With ωB97M-V/SMD//B3LYP-D4, we obtain for the third intermediate in the aqueous cleavage of the Zr-O bond of Zr(OH)3-OZr(OH)3 (a cluster model of ZrO2) by HF (4 further explicit waters, etchant at 1 mol/L, a path on which the metal first binds the new group; at this point: with the bond whole and a new group other than water on the metal) a Zr–O(leaving group) Wiberg bond index of 0.22, an intrinsic atomic orbital (IAO) charge on the Zr center of 1.78 e, an IAO charge q(O) of the leaving atom of -0.68 e and a Wiberg bond index of the newly formed Zr–F bond of 0.61.